- monoclinic ZrO2 (P21/c), Ca on Zr's site next to N on O's site, charge +2, spin 1/2, on the O site with 3 Zr at a mean 2.09 Å, about C1 symmetry, nucleus: Zr with 7 O at 2.03 to 2.27 Å and 1 N at 2.58 Å, 2.58 Å from the atom with the most spin: r2SCAN on HSE06 geometries (remark: the isotropic part lacks core polarization; in a test radical the isotropic part was over 25% off the all-electron value) axial ⁹¹Zr hyperfine coupling b (A∥ = a + 2b) -1.26 MHz